DFT results

Within PW91, Ti<sub>3</sub>Co<sub>3</sub>GeSi<sub>2</sub> (P-6) is found to have a ΔE<sub>f</sub> of -0.7 eV per atom. WMoSe<sub>4</sub> (P-6m2) was studied in rev-vdW-DF2, where its crystal density equals 8.021 g/cm3, its average nearest-neighbour interatomic distance equals 2.543 Å, its length of lattice vector a equals 3.302 Å, its c lattice constant equals 13.06 Å and its average of the 3 shortest interatomic distances from the Se site equals 2.543 Å. Within GW (G₀W₀@PBE), InGaSe<sub>2</sub> (P-6m2) is found to have a calculated min. direct gap of 1.133 eV. Within PET-OMat-S (machine-learned potential), Sr<sub>2</sub>MnFeO<sub>6</sub> (Fm-3m) is found to have a volume per atom of 12 Å3/atom. Within PBE+D4, GaAs (P6<sub>3</sub>mc) (at the lattice parameters of GaP) is found to have a calculated min. direct gap of 1.016 eV. Experimentally, unstrained GaAs (zincblende, F-43m) has a band gap of 1.43 eV. Within GGA-PBEsol, PaCl<sub>4</sub> (I4<sub>1</sub>/amd) (at the lattice parameters of PaBr<sub>4</sub>) is found to have a largest single-site spin moment (m<sub>max</sub>) of 0.918 μB. Mo<sub>7</sub>CrN<sub>8</sub> (Pmm2) ((001) in-plane biaxial strain of +1.2%) was studied in MACE-MPA-0 (machine-learned potential), where its E<sub>strain</sub> equals 6.671 meV/atom and its mean biaxial stress (tension positive) equals 8.981 GPa. TiVC2 (R-3m) (-1% biaxial strain in the (11-20) plane) was studied in r²SCAN, where its c lattice constant equals 14.55 Å, its crystal density equals 5.450 g/cm3, its average nearest-neighbour interatomic distance equals 2.083 Å, its shortest Ti–neighbor distance in the first coordination shell equals 2.124 Å, its longest Ti–neighbour distance in the first coordination sphere equals 2.139 Å and its lattice strain Δd/d<sub>0</sub> of the (11-20) planes equals 0.523 %. Be12Mn (I4/mmm) was studied in GGA-PBEsol, where its density of states within about 0.4 eV of the Fermi energy equals 0.194 states/eV per atom, its spin polarisation of the electronic states near the Fermi level equals -19.31 % and its largest single-site spin moment (m<sub>max</sub>) equals 1.586 μB. WO<sub>3</sub> (P4/nmm) was studied in GGA-PBEsol, where its ΔE<sub>f</sub> equals -2.2 eV per atom. In experiments on WO3 (P21/c), the formation enthalpy is -838.6 kJ/mol, or -2.173 eV/atom (298 K). Within GGA-PBE, an isolated sheet of CdHgBr<sub>4</sub> (uniaxially strained in-plane by +0.8%, normal to a shortest lattice vector) is found to have a length of lattice vector a of 4.081 Å, a b lattice parameter of 7.169 Å, an average nearest-neighbour interatomic distance of 2.835 Å, a thickness between the outermost atoms of 3.159 Å, a shortest Br–neighbor distance in the first coordination shell of 2.821 Å and a longest Br–neighbour distance in the first coordination sphere of 2.903 Å. Within GGA-PBE, Co<sub>3</sub>PtPdNi (Pmm2) is found to have a density of states within about 0.2 eV of the Fermi energy of 1.192 states/eV per atom, a spin polarisation of the electronic states near the Fermi level of -73.17 % and a largest single-site spin moment (m<sub>max</sub>) of 1.860 μB.